Calculated properties

We ran HSE06 hybrid DFT on a Ge(In) center in InPdPtSc (F4̄3m) (1 in 8) and found that its DOS within ~0.4 eV of EF is 0.374 states/eV per atom.
When an In(Sn) center (site 1 of 2) in GeSi₁₁Sn₂ (Cm) (1 in 6) is calculated with HSE06 hybrid DFT (remark: doubtful: it includes the strain energy of another functional's geometry), the substitution energy E_sub is 0.57 eV.